Computed values

## trigonal CoCu$_{3}$Al$_{6}$ [P3m1]
DFT-r2SCAN results
atomic volume: 14.2 Å3/atom

## tetragonal TaCo$_{4}$ [I4/m]
DFT-r2SCAN results
atomic volume: 12.2 Å3/atom

## tetragonal Al$_{4}$Ni$_{3}$Ag [P$\bar{4}$m2], +0.8% uniaxial strain parallel to [001]
CHGNet 0.3.0 (machine-learned potential) results
atomic volume: 13.4 Å3/atom

## CoNiCl6 [R3m]
rev-vdW-DF2 results
atomic volume: 21.1 Å3/atom

## orthorhombic Nb$_{6}$AlGaC$_{2}$ [Amm2]
DFT-PBEsol results
atomic volume: 14.7 Å3/atom

## tetragonal BST50 [P4mm], ε$_{biax}$ = -0.8% in the (001) plane
PET-MAD-S 1.6 (machine-learned potential) results
atomic volume: 12.3 Å3/atom

## tetragonal Rh$_{8}$Cu [I4/mmm]
GFN1-xTB (tight binding) results
atomic volume: 14.2 Å3/atom

## tetragonal SmLa$_{2}$O$_{4}$Cl [P4/mmm]
SOGGA results
atomic volume: 17.9 Å3/atom